{"compound": "hexagonal GaSiSr (11-20) surface", "space_group": "P-6m2", "system": "10.4 Å slab", "method": "PBEsol", "vacuum work function [eV]": 3.73}
{"compound": "monoclinic Ag3Au4Sn2 (100) surface", "space_group": "C2/m", "system": "4.4 Å slab", "method": "LDA", "vacuum work function [eV]": 4.27}
{"compound": "monoclinic HfMo2Nb6 (001) surface", "space_group": "C2/m", "system": "9.3 Å slab", "method": "PBEsol", "vacuum work function [eV]": 3.68}
{"compound": "tetragonal Al4CoCu3 (110) surface", "space_group": "P4/mmm", "system": "8.2 Å slab", "method": "HSE06", "remark": "doubtful", "vacuum work function [eV]": 4.62}